RPBE on r2SCAN geometries run on monolayer MoS2 containing F_S substitutional defects at 1.4 nm⁻², recoil ejection of MoF from the surface, MoF with its shared ligands kicked outward normal to the surface, its Mo bonded to 5 surface S atoms and its F atoms making 2 bonds to surface Mo, Mo 1.58 Å under the uppermost atom, 1.40 nm², 0 K (remark: not checked against measurements) finished: ΔE for removal of neutral MoF to infinity (all atoms frozen) = 10.63 eV
PBEsol on r2SCAN geometries run on amorphous HfO2 initially with 6.7 OH per nm², after 6.7 per nm² of the OH were replaced with Br, recoil ejection of HfBr2 from the surface, outward normal kick, whole HfBr2 moiety, anchored by 2 Hf-O and 1 Hf-Br bonds, Hf 2.07 Å below the highest atom, 1.19 nm² cell, 0 K (remark: not checked against measurements; a learned potential made the glass) finished: ΔE for removal of neutral HfBr2 to infinity (all atoms frozen) = 11.66 eV